Simulation summary

According to r2SCAN+rVV10, the reaction Si-H* + ZrCl4 → Si-Cl* + ZrHCl3 (ligand's swap with surface hydrogen) on Si(100)-(2×1), with one H on each dimer atom (1.18 nm² cell) (remark: not checked against measurements) has a binding energy of the reactant to the surface (negative if bound) of -0.47 eV, a reaction energy with reactants and products at infinite separation of 1.24 eV, an E(adsorbed products before desorption) − E(separated reactants) of 0.47 eV and an energy cost of releasing the product molecule from the surface into the gas phase of 0.76 eV.